Compound & Space group & Functional & Remark & Highest optical phonon frequency at Γ [cm⁻¹] \\
\hline
AgCuZnSnTe$_{4}$ & #82 & LDA & without LO-TO splitting & 198 \\